Calculated properties

MoCp adsorbed on Mo(110) precovered with 10.7 O per nm², periodic surface cell of 1.12 square nanometres by rev-vdW-DF2 (remark: the layer has a lower arrangement that the search missed) -> shortest Mo(adsorbate)–Mo(surface) bond length 2.55 angstrom, maximum Mo-C bond length within the adsorbate 2.37 angstrom, maximum C-C bond length within the adsorbate 1.43 angstrom
MoF$_{6}$ on Mo/N-terminated β-Mo$_{2}$N(001) by rev-vdW-DF2 -> shortest Mo(adsorbate)–Mo(surface) bond length 3.30 angstrom, shortest F-Mo distance (adsorbate F, surface Mo) 2.07 angstrom, maximum Mo-F bond length within the adsorbate 2.08 angstrom